HSE06 run on h-boron nitride, Al atom occupying a B lattice site adjacent to a B-on-N antisite, at the measured lattice, charge +1, spin 1/2, about Cs symmetry, nucleus: Al with 3 N at 1.77 to 1.99 Å, part of the defect, 2.19 Å from the atom with the most spin (remark: the isotropic part lacks core polarization) finished: ²⁷Al Fermi contact coupling A_iso = 160 MHz, ²⁷Al anisotropic hyperfine constant b (A∥ = a + 2b) = 16.9 MHz
HSE06 run on lead zirconate titanate 50/50 (Pb2ZrTiO6) (R3m), Re atom occupying a Zr lattice site finished: ZPL (e⁻ capture at q = +3) = 2.08 eV, relaxation energy for electron capture in charge state +3 = 0.80 eV, mean phonon energy ħω for electron capture at q = +3 = 77 meV, configuration-coordinate crossing-point barrier for electron capture by the +3 charge state = 0.50 eV, photoluminescence peak energy for radiative recombination of a conduction-band electron with the defect in charge state +3 = 1.27 eV, full width at half maximum of the emission band at 300 K for electron capture at charge +3 = 0.62 eV
r2SCAN run on Ta-doped β-Ga2O3 (C2/m, 8.33% of Ga sites substituted, 3.2×10²¹ cm⁻³), periodically repeated neutral dopants, site with 6 O neighbors and point symmetry m, r2SCAN lattice constants of the pristine host, no SOC (remark: not checked against measurements; dopant states pin the Fermi level, so the carrier count is an estimate) finished: CBM weight on Ta = 8.0 %, spin splitting at the bottom of the conduction band (E_minority − E_majority) = 0.116 eV
r2SCAN run on V at the Σ7 (21-30)[0001] symmetric tilt grain boundary in hcp Ru, one solute atom per 0.61 nm² (remark: this method missed its lab check) finished: solute binding energy at the most stable site relative to a substitutional site in bulk Ru, negative if bound = -0.48 eV
r2SCAN run on amorphous In-Ga-Zn oxide (In:Ga:Zn = 2:1:3), O atom (bonded to 3 In and 1 Zn; 1.81 Å from the defect) at interstitial H (charge -1; as a hydroxyl; nearest metals Zn at 2.3 Å, Zn at 2.4 Å, Zn at 2.5 Å, Zn at 2.6 Å and In at 2.8 Å) (remark: not checked against measurements; a learned potential made the glass; metals trap two of the electrons, and in HSE06 such forms are almost never as stable as charge +1; includes a lasting rearrangement of the glass; without the cell's charged background, about 0.2 eV higher per unit of positive charge; with the core hole its sign may differ) finished: initial-state contribution to the O 1s binding energy shift from the average over O atoms in the defect-free film = 0.01 eV, initial-state ΔBE(O 1s) vs. the same atom without the defect = 0.17 eV
HSE06 run on near-interfacial V_O in an amorphous La2O3/SiO2 bilayer, both layers amorphous, d = 2.4 Å into a-La2O3 from interface 1, 3 La nearest neighbors, E_F − E_V(a-La2O3) = 0, O2-molecule chemical potential (remark: one site in one model; a lower electronic state wasn't relaxed; not converged with the cell's size; a broken-symmetry spin state; not checked against measurements) finished: formation energy, charge state -2 = 14.61 eV
rev-vdW-DF2 run on Al(C2H5)3 adsorbed on Al-terminated γ-TiAl(110) precovered with 8.8 CH3 per nm², simulation cell of 1.37 nm² in the surface plane (remark: the surface itself rearranges; the layer has a lower arrangement that the search missed; the search may have missed a lower arrangement of the layer; may include a further rebuilding of the surface; the layer is metastable) finished: work function shift upon adsorption = -0.26 eV, ω_max of the adsorbate (harmonic) = 2986 cm^-1
r2SCAN+rVV10 run on a 3-atom Mn cluster on bare InP(110) (remark: this method missed its lab check; reactions weren't searched for, so a lower one may exist) finished: ΔE (surface-bond-breaking vs lowest-energy intact configuration) = -0.79 eV
PBEsol run on bare InAs(110), band of the symmetric N-C stretch of CH3 bonded to N (one mode per cell) at the reacting site after the step SiMe3(NMe2) → SiMe3* + NMe2*, lateral cell size 1.6 nm² (remark: the product may have lower forms) finished: harm. freq. = 955 cm^-1
rev-vdW-DF2//r2SCAN+rVV10 run on hydroxylated wurtzite ZnO(0001), with 5.6 bridging OH per nm², reaction O-H* + SiCl4 → O-SiCl3* + HCl (first ligand exchange), 1.08 nm² cell (remark: not checked against measurements; the polar slab has an unscreened field) finished: pre-reaction adsorption energy (negative = energetically favorable) = -1.62 eV, energy of reaction ΔE_r at the most favourable site studied (reactants and products both separated) = -1.11 eV
rev-vdW-DF2 run on gaseous Zr(C8H14NO2)2(NEt2)2 (C8H14NO2 has SMILES COCCN=C(C)C=C(C)[O-]), from the P21/c crystal, 4 f.u. per primitive cell finished: total dipole moment = 2.59 D, mean Zr-O bond length = 2.094 Å, mean Zr-N bond length = 2.248 Å
r2SCAN run on HfO2 (Pca21), Sr on Hf's site, net spin 0 μB at charge 0 and 1 μB at charge -1 (remark: one charge is never the lowest (negative U); such values missed their lab check) finished: effective phonon energy at charge 0, 0/-1 configuration coordinate = 31 meV, effective phonon energy at charge -1, 0/-1 configuration coordinate = 21 meV